Computed values

compound & case & theory & remark & result \\
\hline
atomic Cl adsorbed on Rh(111) precovered with 9.9 O per nm² & 1.01 nm² cell & rev-vdW-DF2 & this method missed its lab check on clean surfaces; the layer rearranges into a higher form than its reference, and a lower one may exist; the search may have missed a lower arrangement of the layer & adsorption energy, with more negative values meaning stronger binding -2.24 eV; ΔE_ads relative to the clean surface (positive = weaker adsorption) 1.36 eV \\
RuCpEt(CO)2 adsorbed on Si0.5Ge0.5(100)-(2×1), with one H on each dimer atom & coverage 0.82 per nm², intact & ωB97M-V//r2SCAN+rVV10 & not checked against measurements; one random arrangement of the alloy & Ead (negative values indicate attraction to the surface) -0.64 eV \\
HF adsorbed on the W(110)(2×1)-O surface with O in threefold hollows at 1/2 ML & coverage 0.88 per nm², intact & RPA@PBEsol//r2SCAN+rVV10 & not checked against measurements & Ead (negative values indicate attraction to the surface) -0.18 eV \\
SiH2(NHtBu)2 adsorbed on Si(111), with one CH3 on each top Si atom & coverage 0.65 per nm², intact & RPBE-D3//r2SCAN+rVV10 & not checked against measurements & Ead (negative values indicate attraction to the surface) -0.48 eV \\
H2S adsorbed on the clean Ag(111) surface & coverage 0.87 per nm², intact & rev-vdW-DF2 & the same calculation in r2SCAN+rVV10 missed its lab check & Ead (negative values indicate attraction to the surface) -0.34 eV \\
Ir(EtCp)(cod) adsorbed on Ir(111) precovered with 5.6 NH per nm² & 1.61 nm² cell, cod: 1,5-cyclooctadiene & rev-vdW-DF2 & this method missed its lab check on clean surfaces; the layer has a lower arrangement that the search missed; the search may have missed a lower arrangement of the layer & adsorption energy, with more negative values meaning stronger binding -1.13 eV \\
adsorbed CF3COOH on clean Pnma NiSi(010), with b the shortest cell edge & coverage 0.89 per nm², intact & rev-vdW-DF2 & not checked against measurements; the thin slab distorts; the surface is metastable, as it has a lower form; at best metastable, as a reacted form is lower in r2SCAN+rVV10 & Ead (negative values indicate attraction to the surface) -1.96 eV \\
acetic acid adsorbed on bare anatase TiO2(101) & coverage 0.86 per nm², intact & HSE06-D3//r2SCAN+rVV10 & - & Ead (negative values indicate attraction to the surface) -1.33 eV \\
C2H2/C54-TiSi2(001) adsorption system with a bare substrate & coverage 0.64 per nm², intact & optB88-vdW & not checked against measurements; the thin slab distorts; the surface is metastable, as it has a lower form & Ead (negative values indicate attraction to the surface) -2.98 eV \\
BH2N(C(CH3)(NCH3))(CH3) adsorbed on Co(0001) & - & RPBE//rev-vdW-DF2 & the same calculation in rev-vdW-DF2 missed its lab check & adsorption energy, with more negative values meaning stronger binding -0.54 eV; formation energy referenced to gas-phase BH3, NH3, CH4 and H2 3.51 eV \\
hydroxylated bixbyite Y2O3(111) (3.1 bridging OH per nm²) with adsorbed XeF2 & coverage 0.52 per nm², intact & rev-vdW-DF2//r2SCAN+rVV10 & not checked against measurements; at best metastable, as a reacted form is lower in r2SCAN+rVV10 & Ead (negative values indicate attraction to the surface) -0.56 eV \\
CH3CCN(CH3)CH3* on Al/Ni-terminated NiAl(110) & - & rev-vdW-DF2 & this method missed its lab check & adsorption energy, with more negative values meaning stronger binding -2.26 eV; formation energy taking CH4(g), NH3(g) and H2(g) as reference states 4.93 eV \\
C2H2* on Al/Co-terminated CoAl(110) & - & optB88-vdW//rev-vdW-DF2 & the same calculation in rev-vdW-DF2 missed its lab check & adsorption energy, with more negative values meaning stronger binding -2.90 eV; formation energy (reference species: CH4(g), H2(g)) 1.52 eV \\
Sn(tBu)(NMe2)3 adsorbed on hydroxylated α-Al2O3(0001), with 15.3 bridging OH per nm² & coverage 0.73 per nm², intact & ωB97M-V//r2SCAN+rVV10 & not checked against measurements & Ead (negative values indicate attraction to the surface) -1.16 eV \\
BCl3 adsorbed on aminated monoclinic HfO2(001), with 3.8 bridging NH2 and 3.8 bridging OH per nm² & coverage 0.95 per nm², intact & ωB97M-V//r2SCAN+rVV10 & not checked against measurements; the surface is metastable, as it has a lower form & Ead (negative values indicate attraction to the surface) -1.76 eV \\
SiH4/β-Ga2O3(010) adsorption system, bare surface & coverage 0.73 per nm², intact & RPBE-D3//r2SCAN+rVV10 & not checked against measurements; partly dissociated, with a bond stretched by over 18%; the surface is metastable, as it has a lower form; at best metastable, as a reacted form is lower in r2SCAN+rVV10 & Ead (negative values indicate attraction to the surface) -0.95 eV \\
Al(CH3CH(CH2)CH3)F2 adsorbed on the aluminum-terminated (110) surface of γ-phase TiAl & - & RPBE//rev-vdW-DF2 & the same calculation in rev-vdW-DF2 missed its lab check & adsorption energy, with more negative values meaning stronger binding -1.16 eV; E_form using solid Al and CH4, HF and H2 gases as references -0.55 eV \\
CO adsorbate on PtSi(011) with Si termination, indexed with axes b < a < c & - & optB88-vdW//rev-vdW-DF2 & the same calculation in rev-vdW-DF2 missed its lab check & adsorption energy, with more negative values meaning stronger binding -0.61 eV; formation energy taking CH4(g), H2O(g) and H2(g) as reference states 2.02 eV \\
MoO2Br2 adsorbed on Mo(110) with an Zn precoverage of 14.3 nm⁻² & 1.12 nm² cell & rev-vdW-DF2 & this method missed its lab check on clean surfaces & adsorption energy, with more negative values meaning stronger binding -1.32 eV \\
AlMe adsorbed on α-cristobalite SiO2(101) with 4.9 single silanols per nm² & coverage 0.61 per nm², intact & ωB97M-V//r2SCAN+rVV10 & the same calculation in r2SCAN+rVV10 missed its lab check & Ead (negative values indicate attraction to the surface) -0.71 eV \\
atomic Cl on hydroxylated m-ZrO2(001) (7.5 bridging OH/nm²) & coverage 0.93 per nm² & RPBE-D3//r2SCAN+rVV10 & not checked against measurements & Ead (negative values indicate attraction to the surface) -1.06 eV; adsorption energy relative to ½ Cl2 0.23 eV \\
adsorbed ZrCl4 on clean MgO(100) & coverage 0.71 per nm², intact & r2SCAN+rVV10 & not checked against measurements; a bond of the surface opens & Ead (negative values indicate attraction to the surface) -2.42 eV \\
AlMe3 adsorbed on bare GaN(10-10) & coverage 1.01 per nm², intact & ωB97M-V//r2SCAN+rVV10 & not checked against measurements; partly dissociated, with a bond stretched by over 18%; counts from the monomer, though the vapour can be largely dimers; at best metastable, as a reacted form is lower in r2SCAN+rVV10 & Ead (negative values indicate attraction to the surface) -2.50 eV \\
CCl4 adsorbed on the clean Cu(111) surface & coverage 1.14 per nm², intact & r2SCAN+rVV10 & this method missed its lab check; at best metastable, as a reacted form is lower in r2SCAN+rVV10 & Ead (negative values indicate attraction to the surface) -0.56 eV \\